| compound | symmetry | case | theory | remark | result |
|---|---|---|---|---|---|
| Ta₄Nb₃VC₈ | P2/m, #10 | neutral O interstitial, cell size N_atoms = 32 | SCAN+rVV10 | - | density of states within about 0.4 eV of the Fermi level 0.332 states/eV per atom |
| Ti₄VC₂N₃ | R3m, #160 | - | BLYP | - | density of states within about 0.4 eV of the Fermi level 0.425 states/eV per atom |
| Sc₃Rh₂In₃ | P-62m, #189 | Rh-site Ru, 1 in every 6 substituted | rev-vdW-DF2 | - | density of states within about 0.4 eV of the Fermi level 0.654 states/eV per atom |
| V₂W | Fd-3m, #227 | neutral vanadium-on-W antisite defect, cell size N_atoms = 24 | rev-vdW-DF2 | - | density of states within about 0.4 eV of the Fermi level 0.627 states/eV per atom |
| Fe₅Al₂Si | Fmmm, #69 | neutral Si-on-Al antisite defect, cell size N_atoms = 32 | DFT (r2SCAN) | doubtful: the average over energy may be far from the value at the Fermi level itself, and can even change the other way | density of states within about 0.4 eV of the Fermi level 0.538 states/eV per atom |
| Zr₂CoNi₉ | P4/mmm, #123 | neutral Zr vacancy, cell size N_atoms = 48 | DFT (r2SCAN) | - | density of states within about 0.4 eV of the Fermi level 0.718 states/eV per atom; spin polarisation near the Fermi level -62.87 %; largest spin moment on one atom 2.248 μB |
| SrZn3 | C2/m | - | DFT (PBEsol) | doubtful: it relaxed to a cell whose proportions differ from the given one's by over 8% | density of states within about 0.4 eV of the Fermi level 0.482 states/eV per atom |
| W₅Mo₅Ge₆ | P1, #1 | - | hybrid DFT (HSE06) | - | density of states within about 0.4 eV of the Fermi level 0.478 states/eV per atom |
| CaZnIn | Pnma, #62 | neutral In-on-Zn antisite defect, cell size N_atoms = 24 | HSEsol | - | density of states within about 0.4 eV of the Fermi level 0.323 states/eV per atom |
| PtPd2Ag3 | P-3m1 | - | r²SCAN+SOC | doubtful | density of states within about 0.4 eV of the Fermi level 0.591 states/eV per atom |
| LaAg₉Zn₃ | P-1, #2 | Ag-site Mg (10-fold site), 1 in every 18 substituted | DFT (LDA) | - | density of states within about 0.4 eV of the Fermi level 0.407 states/eV per atom |
| Ca₂LaZn₂Ga₂ | R-3m, #166 | - | HSE12s | - | density of states within about 0.4 eV of the Fermi level 0.416 states/eV per atom |
| V₃Ni₄Si₄ | Immm, #71 | Si-site Ga (8-fold site), 1 in every 12 substituted | DFT (PBEsol) | - | density of states within about 0.4 eV of the Fermi level 0.859 states/eV per atom; spin polarisation near the Fermi level 9.27 %; net spin moment of the cell 5.126 μB; largest spin moment on one atom 0.563 μB |
| Y₂PdGa₇ | P-4m2, #115 | - | optB88-vdW | - | density of states within about 0.4 eV of the Fermi level 0.324 states/eV per atom |
| Ni₅AuAgIn₅ | Cm, #8 | - | r²SCAN+rVV10 | - | density of states within about 0.4 eV of the Fermi level 0.460 states/eV per atom |
| Mo₃Pd₁₃ | Amm2, #38 | neutral Pd-on-Mo antisite defect (next to 1 Mo and 11 Pd), cell size N_atoms = 32 | HISS | - | density of states within about 0.4 eV of the Fermi level 0.537 states/eV per atom |
| Ti2Pd2Ni2InAl | P-4m2 | neutral Pd vacancy, 32-atom cell | DFT (PBEsol) | - | density of states within about 0.4 eV of the Fermi level 0.782 states/eV per atom |
| Hf4Co7Ge6 | Im-3m | V substituting for Co (6-fold site), 14.3% V | hybrid DFT (HSE06) | doubtful: the average over energy may be far from the value at the Fermi level itself, and can even change the other way | density of states within about 0.4 eV of the Fermi level 0.482 states/eV per atom |
| β-Ti₃Au | Pm-3n, #223 | Au-site Mo, 1 in every 8 substituted | DFT (PBEsol) | - | density of states within about 0.4 eV of the Fermi level 1.194 states/eV per atom |
| Sc2Pt4ZnSi3 | P-4m2 | - | DFT (PBEsol) | - | density of states within about 0.4 eV of the Fermi level 0.554 states/eV per atom |
| Ti₂Rh | I4/mmm, #139 | Rh-site Ca, 11.1% Ca doping | DFT (LDA) | - | density of states within about 0.4 eV of the Fermi level 0.870 states/eV per atom |
| Rh₃Ni₂CuAl₆ | C2/m, #12 | Rh-site Ag (site 1 of 2), 1 in every 9 substituted | hybrid DFT (HSE06) | - | density of states within about 0.4 eV of the Fermi level 0.320 states/eV per atom |
| Nb₅Ru₆Pt | C2/m, #12 | Nb-site Zr (site 3 of 3), 1 in every 10 substituted | r²SCAN+SOC | - | density of states within about 0.4 eV of the Fermi level 0.641 states/eV per atom |
| MgLaRhSi2 | I-4m2 | Sn substituting for Si, 1 in 10 | HSE12s | - | density of states within about 0.4 eV of the Fermi level 0.354 states/eV per atom |
| Cu₇In₆ | R-3m, #166 | In-site Zn (16-fold site), 1 in every 24 substituted | DFT (r2SCAN) | - | density of states within about 0.4 eV of the Fermi level 0.320 states/eV per atom |
| Sn₂CdTeS₂ | Cmcm, #63 | - | DFT (LDA) | - | density of states within about 0.4 eV of the Fermi level 0.146 states/eV per atom |
| La8Ge5As | I-4 | - | DFT (PBEsol) | - | density of states within about 0.4 eV of the Fermi level 0.664 states/eV per atom |
| delta-Pd₂Al₃ | - | Pd-site Si, 1 in every 18 substituted | DFT (PBEsol) | - | density of states within about 0.4 eV of the Fermi level 0.221 states/eV per atom |
| NbW₃Se₇Te | P3m1, #156 | W-site Bi (site 1 of 3), 1 in every 9 substituted | rVV10 | - | density of states within about 0.4 eV of the Fermi level 0.367 states/eV per atom |
| Nb6InS8 | P3 | Se substituting for S (site 4 of 4), 12.5% Se | DFT (LDA) | - | density of states within about 0.4 eV of the Fermi level 0.369 states/eV per atom |
| UBC | Cmcm | neutral B vacancy, 24-atom cell | BEEF-vdW | - | density of states within about 0.4 eV of the Fermi level 1.514 states/eV per atom |
| Y₆Sb₅Se | C2/m, #12 | neutral Y vacancy (site 2 of 2), cell size N_atoms = 36 | DFT (r2SCAN) | - | density of states within about 0.4 eV of the Fermi level 0.170 states/eV per atom |